First-principles data

| Compound | Space group | Case | Functional | Remark | Surface energy [J/m²] |
|---|---|---|---|---|---|
| rhombohedral Al₃Pd₄Ti | R-3m | (11-20) surface plane, 6.5 Å thick | HSE12 | doubtful: it includes the strain energy of another functional's geometry | 1.46 |
| monoclinic CoTeY₃ | P2₁/m | (010) surface plane, 9.7 Å thick | LDA | doubtful: it includes the strain energy of another functional's geometry | 1.26 |
| monoclinic Pd₂Sr₂Zn₃ | C2/m | (110) surface plane, 11.4 Å thick | LDA | doubtful: it includes the strain energy of another functional's geometry | 1.38 |
| Mg2Rh | I4/mmm | (110) surface, 8.9 Å film | r2SCAN+rVV10 | doubtful: it includes the strain energy of another functional's geometry | 1.62 |
| monoclinic BGaInP₃ | Cm | (010) surface plane, 9.1 Å thick | r²SCAN | - | 0.67 |
| tetragonal AgSe₅Sn₄ | I4/m | (110) surface plane, 13.0 Å thick | MACE-MPA-0 (machine-learned potential) | - | 0.20 |
| Ag3Al | P-6m2 | (11-20) surface, 8.7 Å film | HSE06 | doubtful: it includes the strain energy of another functional's geometry | 0.95 |
| YbZnSn | P63mc | (10-10) surface, 11.9 Å film | SOGGA | doubtful: it includes the strain energy of another functional's geometry | 1.47 |
| tetragonal S₃Sr | P-42₁m | (100) surface plane, 13.3 Å thick | HSE06 | - | 0.35 |
| monoclinic Ge₃LaPt | P2/m | (100) surface plane, 4.2 Å thick | HSE06 | doubtful: it includes the strain energy of another functional's geometry | 1.03 |
| tetragonal Co₃Rh₂ | I4/mmm | (101) surface plane, 5.1 Å thick | PBEsol | - | 2.76 |
| In2Ga3AsSb4 | Imm2 | (010) surface, 8.8 Å film | r2SCAN+D4 | doubtful: it includes the strain energy of another functional's geometry | 0.61 |
| cubic CoMn₃ | Fm-3m | (110) surface plane, 4.0 Å thick | PET-OMat-S (machine-learned potential) | - | 2.37 |
| Sc4ZrZn | P4/mmm | (110) surface, 9.1 Å film | PET-MAD-S 1.6 (machine-learned potential) | - | 1.28 |
| tetragonal Cu₄RuY₅ | P4/mmm | (110) surface plane, 9.6 Å thick | MACE-MPA-0 (machine-learned potential) | - | 1.00 |
| Mo4Rh5Zn | P4/mmm | (101) surface, 10.8 Å film | HISS | doubtful: it includes the strain energy of another functional's geometry | 2.92 |
| orthorhombic LaMg₂Pt | Cmcm | (010) surface plane, 10.3 Å thick | r2SCAN+SOC | doubtful: it includes the strain energy of another functional's geometry | 0.91 |
| monoclinic Se₄Ta₂Ti | C2/m | (110) surface plane, 13.1 Å thick | r²SCAN | - | 0.88 |
| orthorhombic AuNb | Cmme | (100) surface plane, 3.6 Å thick | HSEsol+SOC | doubtful: it includes the strain energy of another functional's geometry | 2.12 |
| tetragonal Al₃NiRh₂ | P4/mmm | (101) surface plane, 11.2 Å thick | HISS | doubtful: it includes the strain energy of another functional's geometry | 2.59 |
| monoclinic Mg₂MnS₆Sc₂ | C2/m | (110) surface plane, 15.7 Å thick | PBEsol | - | 0.79 |
| orthorhombic La₃Pd | Cmcm | (110) surface plane, 7.3 Å thick | PBEsol | - | 1.05 |
| tetragonal CoNiPt₂ | I4/mmm | (100) surface plane, 7.5 Å thick | PET-OMat-S (machine-learned potential) | - | 2.12 |
| tetragonal BaCaSr₄ | P4/mmm | (101) surface plane, 13.3 Å thick | HSE06 | doubtful: it includes the strain energy of another functional's geometry | 0.38 |
| tetragonal AlNb₅Sn₂ | I4/mcm | (101) surface plane, 11.6 Å thick | HSE06 | doubtful: it includes the strain energy of another functional's geometry | 1.99 |
| orthorhombic AgO₈ScTe₂ | Cmmm | (010) surface plane, 3.6 Å thick | PBEsol | - | 0.41 |
| tetragonal AuHfPd₂ | P4/mmm | (110) surface plane, 12.1 Å thick | r²SCAN | - | 1.39 |
| tetragonal Co₈Ga | I4/mmm | (001) surface plane, 7.0 Å thick | HSE06 | doubtful: it includes the strain energy of another functional's geometry | 1.70 |
| tetragonal BaCuGe₃ | I4mm | (100) surface plane, 4.5 Å thick | HSE12s+SOC | doubtful: it includes the strain energy of another functional's geometry | 0.66 |
| monoclinic Se₃V₂ | P2₁/m | (010) surface plane, 9.8 Å thick | r²SCAN | - | 0.59 |
| monoclinic SnTe₅ | P2/m | (100) surface plane, 16.4 Å thick | r2SCAN+D3(BJ)-ATM | - | 0.37 |
| orthorhombic MgS₂SeZn₂ | Imm2 | (100) surface plane, 11.7 Å thick | HSE06 | - | 0.44 |